Simulation summary

At the r2SCAN+rVV10 level, the ligand transfer O* + MoF6 → O-MoF5* + F*, which hands F to a top Ti atom (originally bonded to 5 O) on bare rutile TiO2(110) (1.15 nm² cell) (remark: sensitive to the slab's thickness) shows a F-Ti distance of the newly formed bond in the product of 1.75 Å and a Mo-O distance of the newly formed bond in the product of 1.84 Å.